Simulation summary

compound, space group, case, method, remark, result
C3H20N4S10, "Fmm2, #42", at 0.5 GPa, HSE06+D3(BJ), -, computed direct band gap 2.531 eV
GdCr2Ge2, I4/mmm, -, PBEsol+U, -, density of electronic states g(E) within roughly 0.2 eV on either side of the Fermi level 0.499 states/eV per atom; spin polarisation near the Fermi level -13.71 %; maximum local spin moment 6.918 μ_B
C4H5N3O2, P1, at 2 GPa, BLYP+D3, doubtful, effective mass of electrons 3.14 m₀
In4GaSb5, I-4, -, SevenNet-l3i5+D3(BJ) (machine-learned potential), without LO-TO splitting, highest phonon wavenumber at q = 0 (without LO–TO splitting) 195 cm⁻¹
calcium iridium gallium oxide (Ca2IrGaO6), "C2/m, #12", -0.75% biaxial strain in the (010) plane, MACE-MPA-0 (machine-learned potential), -, atomic volume 11.6 Å3/atom
scandium titanium phosphide (ScTi3P2), "I4mm, #107", -, MS-PBEl, -, atomic volume 15.8 Å3/atom
copper chromium selenide (CuCr5Se8), "F-43m, #216", +1.2% biaxial strain in the (001) plane, GGA-PBEsol, -, net spin moment 1.07 μ_B/atom
WHfS2Te2, "P-3m1, #164", -0.5% biaxial strain in the (0001) plane, rev-vdW-DF2, -, computed bandgap 0.00 eV
V2CrS4Se2, "P3m1, #156", -, PBEsol+DMFT, -, maximum long-time d-shell magnetic moment in the paramagnetic phase 0.479 μ_B; instantaneous d-shell moment (maximum over sites) 2.026 μ_B; ratio of the quasiparticle effective mass to the band mass 1.480
PbGeTeO6, "P-6c2, #188", -, GGA-PBEsol, -, reciprocal of the direction-averaged inverse hole effective mass 0.726 m₀
Mo4GaSiC2, "P-6m2, #187", -, PET-MAD-S 1.6 (machine-learned potential), -, elastic tensor component C44 112.2 GPa; Poisson's ratio νH in the Hill approximation 0.321; polycrystalline longitudinal sound velocity 6.045 km/s; shear sound speed (polycrystalline) 3.105 km/s; Debye temperature from elastic constants 439.5 K
Cr2CN, "Ama2, #40", -, GGA-PBEsol, -, density of electronic states g(E) within roughly 0.4 eV on either side of the Fermi level 0.504 states/eV per atom; ΔE relative to the P-6m2 configuration 8.654 meV per atom